DFT results

- cubic BAs(110) with a cubic Ge(110) overlayer, coincidence cell 3: r2SCAN+rVV10 work of separation W_sep 1.96 J/m2, shortest nearest-neighbor distance across the interface 2.04 Å, interface dipole -0.451 eV
- ε-ZnO2H2(001) with a tetragonal Ta5Si3(110) overlayer: r2SCAN+rVV10 shortest nearest-neighbor distance across the interface 1.90 Å, interface dipole 0.214 eV
- orthorhombic Gd3NbO7(100) with a ferroelectric orthorhombic HfO2(110) overlayer: r2SCAN+rVV10 work of separation W_sep 2.58 J/m2, shortest nearest-neighbor distance across the interface 1.92 Å, interface dipole 1.59 eV
- 2D heterostructure CaFI/PtTe2: r2SCAN+rVV10 binding energy per unit area 11.1 meV/Å^2, interlayer distance 3.82 Å, interface dipole -0.156 eV